Crystal & Space group & System & experimental value & Theory & Remark & Result \\
\hline
Pb$_2$ZrTiO$_6$ & Imm2 & - & - & PBEsol & - & electron effective mass m* 0.81 mₑ \\
In$_4$P$_3$As & Amm2 & - & - & HSE06@PBE & - & calculated band gap 0.8 eV \\
MgCdHgTe$_3$ & P3m1 & - & - & PBEsol & - & elastic tensor component C$_{33}$ 62.42 GPa; elastic tensor component C$_{44}$ 11.09 GPa; Hill-averaged Poisson ratio 0.352; longitudinal wave velocity of the polycrystalline aggregate 3.132 km s⁻¹; S-wave velocity of the polycrystalline material 1.496 km s⁻¹; elastic-constant Debye temperature T$_D$ 154.4 K \\
InCl$_3$ & R-3c & - & - & revTPSS & - & directionally averaged hole effective mass (harmonic mean) 1.096 mₑ \\
Ba$_2$TiSnO$_6$ & P4/mmm & - & - & PBEsol & - & density 6.659 g/cm^3; mean nearest-neighbour distance 2.166 angstrom; lattice parameter a 4.068 angstrom; cell length c 8.098 angstrom; average of the 12 shortest interatomic distances from the Ba site 2.872 angstrom \\
21R-SiC & R3m & - & SiC (alpha, wurtzite, P63mc): electron mass 0.6 m_e (300 K) & PBEsol & - & electron effective mass m* 0.50 mₑ \\
WMoSe3Te & P3m1 & -1% biaxial strain in the (0001) plane & - & PBE+D3(BJ) & - & mean atomic volume 20 Å^3/atom \\
KRbAl$_2$Ge$_2$O$_8$ & P3 & - & - & PBEsol & - & mean atomic volume 16 Å^3/atom \\
AgZn & R-3m & - & - & PBEsol & - & density 9.350 g/cm^3; mean nearest-neighbour distance 2.746 angstrom; lattice parameter a 2.840 angstrom; cell length c 13.22 angstrom; average of the 12 shortest interatomic distances from the Ag site 2.793 angstrom \\
SnZrSe$_2$Te$_2$ & - & ultrathin sheet & - & MS2 & doubtful & electronic DOS in a window of about ±0.2 eV centered on the Fermi energy 0.164 states/eV per atom \\
ScTaIn$_2$As$_2$ & F222 & biaxial ε$_∥$ = +0.75%, (001) plane & - & PW91 & - & calculated band gap 0.0 eV \\
CrMn$_2$AlN & P4/mmm & - & - & LDA & - & net magnetization 0.4 Bohr magnetons per atom \\
TiO$_2$ & P3$_1$21 & +1% [0001] uniaxial strain, lateral dimensions fixed & unstrained TiO2 (anatase, I41/amd): smallest direct gap 3.5 eV & PBE & - & calculated minimum vertical band gap 3.374 eV \\
WMoS$_2$Se$_2$ & Pm & biaxial ε$_∥$ = +2%, (001) plane & - & PBE+D3(BJ) & - & distance from S to its farthest first-shell neighbor 2.422 angstrom; (001) out-of-plane strain -0.710 % \\
NiCu$_2$Al$_3$ & P-3m1 & - & - & MACE-MPA-0 (machine-learned potential) & without LO-TO splitting & highest phonon wavenumber at q = 0 (without LO–TO splitting) 312 cm⁻¹ \\
Ga$_3$B$_2$P$_5$ & R3m & - & - & LDA & - & mean atomic volume 16 Å^3/atom \\